reaction Al(CH3CH(CH2)CH3)(CH3CH(CH3)O)* → Al(CH3CH(CH3)O)* + CH3CH(CH2)CH3* on Al-terminated Al3Ti(110)
functional: harmonic transition-state theory on RPBE//rev-vdW-DF2
log10 k<sub>f</sub>(200 °C) in s⁻¹: 2.8
log10 k<sub>f</sub>(300 °C) in s⁻¹: 4.6
log10 k<sub>f</sub>(400 °C) in s⁻¹: 5.8
log10 of the reverse rate constant in s⁻¹ at 300 °C, per site at unit coverages: 9.1

NH<sub>3</sub> on wurtzite ZnO(0001) hydroxylated with 5.6 bridging OH per square nanometre, molecular adsorption, coverage 0.92 nm⁻²
functional: RPA+rSE@PBEsol//r²SCAN+rVV10
remark: not checked against measurements; the slab has an unscreened polarization field; a bond of the surface opens
ΔE<sub>ads</sub> (negative means binding): -0.96 eV

a-InGaZnO (In:Ga:Zn = 1:1:4), O atom (bonded to 1 In and 2 Zn; 2.98 Å from the defect) at interstitial H (charge +1; as a hydroxyl; nearest metals Zn at 2.5 Å, Zn at 2.5 Å, Zn at 2.6 Å, Zn at 2.7 Å and Ga at 3.2 Å)
functional: r2SCAN
remark: such values missed their lab check; a learned potential made the glass
oxygen-17 quadrupolar coupling C_Q: -3.28 MHz
quadrupole asymmetry parameter η: 0.81

gas-phase dissociative ionization e⁻ + InHMeCl → InMeCl + H⁺ + 2 e⁻
functional: CCSD(T)//ωB97X-D3(BJ)
remark: not checked against measurements
thermochemical onset at 0 K: 16.51 eV

ZrO<sub>2</sub> in the polar orthorhombic Pca2_1 phase, stress-free, uniform polarization reversal through the tetragonal structure
functional: HSE06 on r²SCAN+rVV10 geometries
computed band gap E<sub>g</sub> (at the transition state): 5.8 eV

GaSb (gallium(III) antimonide) in F-43m, cubic, Fe solute atom at an Ga lattice site, coherent TB on (111),, rotation-type twin, total supercell charge 0
functional: r2SCAN
remark: not checked against measurements
E<sub>seg</sub> at the site nearest the fault plane, negative for binding: -0.028 eV
change in fault energy per 1% of sites, estimated for a dilute random solid solution: -0.5 mJ/m²

gas-phase ion-pair dissociation e⁻ + CClBr<sub>2</sub> → CClBr⁺ + Br⁻ + e⁻
functional: r²SCAN-D4//ωB97X-D3(BJ)
remark: not checked against measurements
thermochemical onset at 0 K: 7.86 eV

unsupported 6-cation-layer Hf<sub>0.5</sub>Zr<sub>0.5</sub>O<sub>2</sub> (100) slab cleaved from the antipolar Pbca phase, (hkl) in the 10.0 × 5.2 × 5.1 Å cell setting, Hf/Zr ordered in alternate planes, in-plane ε<sub>xx</sub> = ε<sub>yy</sub> = -3%, no adsorbates
functional: r²SCAN+rVV10
remark: not checked against measurements; it may have no barrier to the lower form; only metastable
γ<sub>surf</sub> (mean of both faces, relative to the equally strained crystal): 2.2 J m-2
total energy minus that of the strain-free bulk P21/c structure: 684.8 meV per cation
ΔE above the lowest-energy configuration found for the same film: 8 meV per cation
magnitude of the vacuum-level offset between the two faces: 0.02 eV